DFT results

At the SCAN level, fcc metallic rhodium shows a N(E<sub>F</sub>) of 1.170 states/eV per atom and an average Fermi velocity of 6.685 10⁵ m/s.

At the DFT-PBEsol level, a (110)-oriented HfFeSe surface (#216) (thickness t = 8.1 Å) (remark: doubtful) shows a N(E<sub>F</sub>) of 0.412 states/eV per atom.

At the optB88-vdW level, a (010)-oriented orthorhombic platinum silicide surface (#62) (thickness t = 9.0 Å) (remark: doubtful) shows a N(E<sub>F</sub>) of 0.339 states/eV per atom.

According to PW91, a (010)-oriented ZrNb<sub>2</sub> surface (#69) (thickness t = 14.8 Å) has a N(E<sub>F</sub>) of 1.601 states/eV per atom.

According to PBE+D3(BJ), bismuth oxytelluride (Bi<sub>2</sub>O<sub>2</sub>Te) (#139) has a N(E<sub>F</sub>) of 0.030 states/eV per atom.

According to DFT-PBE, a (010)-oriented HfMoP<sub>2</sub> surface (#44) (thickness t = 6.8 Å) has a N(E<sub>F</sub>) of 0.774 states/eV per atom.

At the DFT-PBEsol level, the (10-10) surface of lutetium monosulfide (LuS) (#194) (thickness t = 9.4 Å) shows a N(E<sub>F</sub>) of 0.627 states/eV per atom.

According to DFT-PBEsol, a (001)-oriented PdAg<sub>2</sub> surface (#71) (thickness t = 17.3 Å) has a N(E<sub>F</sub>) of 0.286 states/eV per atom.

According to DFT-PBE, a (0001)-oriented CdIn<sub>3</sub> surface (#194) (thickness t = 5.4 Å) (remark: doubtful) has a N(E<sub>F</sub>) of 0.404 states/eV per atom.

At the DFT (LDA) level, TaNbSe<sub>8</sub> (#89) shows a N(E<sub>F</sub>) of 0.258 states/eV per atom.

According to revPBE, a (010)-oriented CdIn surface (#65) (thickness t = 11.8 Å) (remark: doubtful) has a N(E<sub>F</sub>) of 0.485 states/eV per atom.

According to DFT (LDA), a (100)-oriented TiWO<sub>4</sub> surface (#113) (thickness t = 9.6 Å) has a N(E<sub>F</sub>) of 0.368 states/eV per atom.